W2SnMoSe4Te4 [Cm], -1% biaxial strain parallel to (100)
functional: rev-vdW-DF2
DOS within ~0.4 eV of E_F: 0.236 states/eV per atom
E_strain: 2.237 meV per atom
mean biaxial stress (tension positive): -1.370 GPa

ordered Mg0.75Zn0.25O [P-3m1], P-3m1 ordering, 50% unlike pairs
functional: DFT-PBE
cell volume per atom: 11.5 Å³ per atom